At the HSE06 level, interstitial O in loosely packed, low-density amorphous InGaZnO4 (5.53 g/cm³) (where the defect of charge 0 is a peroxide species, first O coordinated to Ga at 1.87 Å and Zn at 1.95 Å, second to Zn at 1.96 and 2.19 Å) (remark: a learned potential made the glass; not checked against measurements, and a related check on crystals missed; the RPA puts such levels lower in energy; one site in one model; includes a lasting rearrangement of the glass) shows a transition level below conduction band (0/-2) of 1.57 eV.
According to DD-PBE0, interstitial H in amorphous In-Ga-Mg-O with an In:Ga:Mg atomic ratio of 1:1:1 (154-atom cell, configuration 3) (remark: a learned potential made the glass; not checked against measurements) has a transition level below conduction band (+1/-1, between each charge's most stable site, counting only the hydride at -1) of -0.08 eV and a transition level below conduction band (+1/-1, between each charge's most stable site) of 0.19 eV.
At the r2SCAN level, an O2_i molecule in a-In-Ga-Zn-O at an In:Ga:Zn atomic ratio of 2:1:1 (adjacent to a void, where the 0 charge state is a spin-triplet O2 molecule with one O coordinated to In at 2.56 Å and the other to no cation) (remark: a learned potential made the glass; not checked against measurements, and a related check on crystals missed; one site in one model) shows a transition level below conduction band (0/-2) of 0.44 eV, a transition level below conduction band (0/-1) of 0.52 eV and a transition level below conduction band (-1/-2) of 0.35 eV.
At the HSE06 level, interstitial O in non-crystalline In-Zn oxide of metal ratio In:Zn = 1:2 (mean of the values at the individual sites) (remark: a learned potential made the glass; not checked against measurements, and a related check on crystals missed; the RPA puts such levels lower in energy) shows a transition level below conduction band (0/-2) of 0.73 eV.
According to r2SCAN, amorphous indium gallium oxide (1:5 In:Ga) with one O replaced by N (mean of the values at the individual sites) (remark: a learned potential made the glass; not checked against measurements, and a related check on crystals missed; the RPA puts such levels lower in energy) has a transition level below conduction band (+1/-1) of 1.00 eV.
According to HSE06 (relaxed in HSE06), amorphous indium zinc oxide (1:5 In:Zn) with one O replaced by N (at the oxygen site bound to zinc at 2.08 and 2.08 Å and to indium at 2.20 and 2.31 Å prior to defect formation) (remark: a learned potential made the glass; not checked against measurements, and a related check on crystals missed; one site in one model; includes a lasting rearrangement of the glass) has a transition level below conduction band (+1/0) of 0.39 eV, a transition level above valence band (+1/-1) of 1.50 eV and a transition level above valence band (+1/0) of 1.74 eV.
At the HSE06 level, interstitial H in amorphous In-Sn-Zn-O with an In:Sn:Zn atomic ratio of 1:1:1 (150-atom cell, configuration 1) (remark: a learned potential made the glass; not checked against measurements; the RPA puts such levels lower in energy) shows a transition level below conduction band (+1/-1, between each charge's most stable site, counting only the hydride at -1) of -1.40 eV and a transition level below conduction band (+1/-1, between each charge's most stable site) of -1.05 eV.
According to DD-PBE0, interstitial H in amorphous In-W-Zn-O with an In:W:Zn atomic ratio of 3:1:2 (155-atom cell, configuration 5) (remark: a learned potential made the glass; not checked against measurements) has a transition level below conduction band (+1/-1, between each charge's most stable site, counting only the hydride at -1) of 0.05 eV and a transition level below conduction band (+1/-1, between each charge's most stable site) of 0.79 eV.
According to DD-RSH-CAM, molybdenum-site lanthanum in molybdenite (moly disulfide) (P63/mmc, No. 194) (remark: not converged with the cell's size; less sure for a partly filled d or f shell; the carriers may be the host's own; this method missed its lab check) has a transition level below conduction band (-1/-2) of 0.70 eV.
At the HSE06 level, barium-site zirconium in tetragonal barium metatitanate (remark: the perfect host is probably unstable at 0 K; less sure for a partly filled d or f shell; the host's gap is unsure) shows a transition level below conduction band (+2/+1) of 0.06 eV.
At the DD-RSH-CAM level, arsenic-site gallium in α-diarsenic triselenide (4e position, CN = 3 (Se), average neighbour distance 2.42 Å) (remark: a charge may not be stable; a lower state may be missing) shows a transition level below conduction band (0/-2) of 0.01 eV.
According to r2SCAN+rVV10+SOC, free-standing h-BN monolayer with an Zr adatom (remark: the electrons may not be bound; the conduction band edge is a weakly bound state; its spin or shape changed in this method; such values missed their lab check) has a transition level below conduction band (0/-1) of 0.29 eV.